Computed values

We ran RPBE on B2 AlNi (remark: doubtful: it includes the strain energy of another functional's geometry) and found that its formation energy from the elements is -0.62 eV per atom. Experimentally, it has a formation enthalpy of -28.1 kcal/mol (298 K).
When the (110) alpha-Sn surface (space group Fd-3m) (H-capped slab of thickness 6.9 Å) is calculated with PBEsol, the computed band-gap energy is 0.78 eV. Experiment gives bulk Sn (α (gray tin), Fd-3m) a band gap of 0.0 eV (zero-gap).
We ran r2SCAN+rVV10 on a free-standing 2D crystal of orthorhombic SnSe (space group Pnma) (thickness of 3 layers) and found that its energy of cleavage is 0.50 J m⁻².
When a free-standing 2D crystal of monoclinic TiS3 (space group P2_1/m) (thickness 1 layer) is calculated with PBE+D3(BJ), the ionization potential (IP) is 5.38 eV.
We ran r2SCAN on GeSi3O8 (space group Cmmm) and found that its cell length a is 5.972 angstrom, its lattice constant b is 6.018 angstrom and its c lattice constant is 5.454 angstrom.
When a free-standing 2D crystal of monoclinic Zr2Hf3S10 (space group C2/m) (thickness 1 layer) is calculated with LDA, the ionization potential (IP) is 6.56 eV.
We ran revPBE on orthorhombic Sc2YN3 (space group Pmmm) and found that its computed energy separation between the highest filled and lowest empty states is 0.000 eV.
We ran PET-OMAD-S (machine-learned potential) on CSi2 (space group C2/m) and found that its formation energy from the elements is 0.19 eV per atom.